Simulation summary

TaPdZn2 (P4/mmm), (110) surface, 6.1 Å film
functional: MS-PBEl
remark: doubtful: the k-mesh, or the interpolation on it, may be too coarse
vacuum work function: 4.3 eV

(010) Ag1 Al6 Cu2 Ni1 surface (No. 8), 4.1 Å slab
functional: DFT-r2SCAN
vacuum work function: 4.6 eV